Computed values

[r2SCAN on HSE06 geometries] 2H-AlN, vacancy-yttrium pair (Va_N–Y_Al), charge -1, spin 1, about Cs symmetry, nucleus: N with 4 Al at 1.86 to 1.95 Å, 3.65 Å from the atom with the most spin, mean of 2 alike (remark: the ground state is unsure): quadrupole coupling eQVzz/h of ¹⁴N = 0.13 MHz, net spin on the atom (in its Voronoi cell) = 0.062 electrons